Calculated properties

According to non-SCC DFTB (tight binding), SiO2 (silica) (C2, no. 5) (+2% biaxial strain in the (001) plane, other dimensions held) has an E(ε) − E(0) of 6.098 meV atom⁻¹ and a mean biaxial stress (tension positive) of 2.982 GPa. At the MACE-MPA-0 (machine-learned potential) level, a sheet of Bi2FeSe4 (+6% biaxial strain in its plane) shows an E(ε) − E(0) of 44.28 meV atom⁻¹ and a mean in-plane 2D stress (positive = tensile) of 5.404 N/m.